Formula; Space group; System; Functional; Remark; Result
gas-phase reaction Sn(NEtMe)2 → Sn(NHMe)(NEtMe) + C2H4; -; -; r2SCAN-D4//PBE0-D3(BJ); not checked against measurements; one-step activation enthalpy at 298 K 251.7 kJ mol⁻¹
4H-SiC; P63mc; Ti on Si's site next to a vacancy of Si, 4H polytype, charge -2, spin 1, on the hexagonal site of Si and the quasi-cubic site of Si, about Cs symmetry, nucleus: Si with 4 C at 1.83 to 1.91 Å, 1.83 Å from the atom with the most spin, mean of 2 alike, the 2nd highest in isotropic coupling's size of 3 such; PBEsol on HSE06 geometries; -; spin density integrated over the atom's Voronoi cell 0.013 electrons
P21/c monoclinic phase of ZrO2 with Mg dopants at 3.12% of cation sites and charge-neutralizing O vacancies at 1.56% of sites; -; clamped to the polar phase's (111) plane at +3% biaxial strain, in its own lowest orientation, one quasi-random Zr31MgO63 cell; LDA; not checked against measurements; "mean static dielectric constant at fixed strain 20.6; clamped out-of-plane static dielectric constant, long axis tilted ~55° and 2-fold axis ~55° from the film normal, the normal lying within the obtuse angle 20.4; mean optical dielectric constant 5.34; minimum principal value of the static relative permittivity tensor at fixed strain 17.3; median principal value of the static relative permittivity tensor, constant strain 21.5; highest principal component of the static clamped-strain permittivity 22.9"
α-Al2O3; R-3c; F on O's site, charge -1, F relaxed off the site, like an interstitial beside a vacancy, no free-carrier scattering, 1e20 defects/cm³, averaged over directions; r2SCAN + T-matrix and Boltzmann transport; "this method missed its lab check on dopants that give free carriers; the defect's scattering is probably a little low"; κ_L (300 K, defect IFC perturbation only) 26.4 W m⁻¹ K⁻¹
MnP-type NiSi; -; r2SCAN structure, axes b < a < c; LAK; -; "ballistic conductance per unit area across the (001) plane 0.510 ×10¹⁵ S/m²; ballistic conductance per unit area across the (100) plane 0.631 ×10¹⁵ S/m²; ballistic conductance per unit area across the (010) plane 0.559 ×10¹⁵ S/m²; ballistic conductance per unit area across the (110) plane 0.599 ×10¹⁵ S/m²; ballistic conductance per unit area across the (101) plane 0.619 ×10¹⁵ S/m²; ballistic conductance per unit area across the (011) plane 0.559 ×10¹⁵ S/m²"
gas-phase dissociative electron attachment e⁻ + GaMe2(acac) → GaMe2⁻ + acac; -; acac: acetylacetonato; PBE0-D3(BJ)//ωB97X-D3(BJ); not checked against measurements; thermochemical onset at 0 K 3.69 eV
gaseous SiHCl2I; -; name: dichloroiodosilane; binary-encounter-Bethe (BEB) theory on Hartree-Fock orbitals with an ωB97M-V threshold; not checked against measurements; "total electron-impact ionization cross section at the peak 14.2 Å²; electron energy E_max at peak ionization cross section 63 eV"
(CH3)3CN(ads) → CH3C(CH2)(CH3)N(ads) + H(ads) on hexagonal MoSi2(10-11) (Si termination); -; -; harmonic transition-state theory on r2SCAN+rVV10//rev-vdW-DF2; "the same calculation in rev-vdW-DF2 missed its lab check on barriers; the surface itself rearranges"; "log10 of the forward rate coefficient in s⁻¹ at 200 °C -4.7; log10 of the forward rate coefficient in s⁻¹ at 300 °C -1.8; log10 of the forward rate coefficient in s⁻¹ at 400 °C 0.4; log10 of the site-normalized backward rate constant in s⁻¹ at unit coverages, 300 °C -1.1"